DFT results

P42/nmc HfO2 with S replacing 3.12% of the anions, unstrained Hf32O62S2 supercell by r2SCAN+rVV10 (remark: the tetragonal cell is distorted, and is tetragonal only on average) → mean Born effective charge of Hf 5.24 e, mean Born effective charge of O -2.64 e, mean Born effective charge of S -1.93 e